Simulation summary

With rVV10, we obtain for ZrHf2S2Se4 (space group C2/m, #12) a formation energy of -1.43 eV per atom. With PBEsol+DMFT, we obtain for FeBi2 (space group Pnnm, #58) a theoretical band gap of 0.00 eV. Calculations on BaPbTi2O6 (space group Pmm2, #25) with r2SCAN yield a volume of 13.0 Å³ per atom. With r²SCAN+SOC, we obtain for In3GaP3Sb (space group Pmm2, #25) a volume of 26.3 Å³ per atom. Calculations on Cs2Sb2OTe3 (space group P1) with MACE-MPA-0 (machine-learned potential) yield a bulk modulus of 9 GPa. With r²SCAN-L, we obtain for ScRhZnAu (space group Pmmm) a density of states within about 0.2 eV of the Fermi level of 0.524 states/eV per atom and a mean Fermi velocity of 4.562 10⁵ m/s. Calculations on BaSr2CaSe4 (space group Cmmm, #65) with HSE06 yield a theoretical band gap of 2.89 eV. Calculations on Zr2PdAl3 (space group R-3m) (-1.5% uniaxial strain along [1-100]) with HSE06 yield a density of states within about 0.2 eV of the Fermi level of 0.603 states/eV per atom, an energy relative to the unstrained cell of 2.912 meV/atom and a uniaxial stress, positive in tension of -3.451 GPa.